When tetragonal Si3GeSn2 (I-4m2, #119) (+2% equibiaxial strain in (001)) is calculated with DFT-PBEsol, the energy relative to the unstrained cell is 6.439 meV/atom and the mean in-plane stress, positive in tension is 2.050 GPa.
Experiment gives InP (F-43m) a formation enthalpy of -88.7 kJ/mol, or -0.46 eV/atom (298 K). When hexagonal InP (P-6m2, #187) is calculated with RPA@r²SCAN, the energy of formation is 0.1 eV per atom.